GeCSi6 (Pm) was studied in PET-OMAD-S (machine-learned potential), where its ΔE_mix vs. R3m GeSi3 and R3m CSi3 equals 40.48 meV/atom.